DFT results

## ordered In₀.₅Ga₀.₅Sb(112̄0) surface in P3m1, trigonal, 8.9 Å slab
PET-OMat-S (machine-learned potential) results
surface energy: 0.32 J/m²

## fcc elemental lithium(1 1 0) surface, 10.7 Å slab
MEAM (force field) results
surface energy: 0.43 J/m²

## wurtzite zinc monosulfide(101̄0) surface in P6₃mc, hexagonal, 13.3 Å slab
PET-OMat-S+D3(BJ) (machine-learned potential) results
surface energy: 0.64 J/m²

## ordered Sn₀.₅Si₀.₅O₂(0 1 0) surface in Cmmm, orthorhombic, 6.4 Å slab
r²SCAN results
surface energy: 1.22 J/m²